{"formula": "Mo6NbTi", "sg": "Amm2", "xc": "DFT (LDA)", "density of states within about 0.4 eV of the Fermi energy [states/eV per atom]": 0.637}
{"formula": "Mg3TiZn8", "sg": "P3m1", "case": "In substituting for Mg (next to 4 Mg and 12 Zn), 1 in 9", "xc": "DFT (r2SCAN)", "density of states within about 0.4 eV of the Fermi energy [states/eV per atom]": 0.470}
{"formula": "Mg5Si3", "sg": "I4/mcm", "case": "Pb substituting for Si (5-fold site), 8.33% Pb", "xc": "optB88-vdW", "density of states within about 0.4 eV of the Fermi energy [states/eV per atom]": 0.365}
{"formula": "Al4Ca2PdPt3", "sg": "P-4m2", "case": "neutral Al-on-Pd antisite, cell size N_atoms = 40", "xc": "AM05", "density of states within about 0.4 eV of the Fermi energy [states/eV per atom]": 0.480}